First-principles data

We ran r2SCAN on La2CoCu2 [C2/m] and found that its volume is 22 Å3/atom.
When monoclinic GaNi [C2/m] is calculated with r2SCAN, the average QTAIM atomic volume of Ni is 12.2 Å³ and the average QTAIM atomic volume of Ga is 13.3 Å³.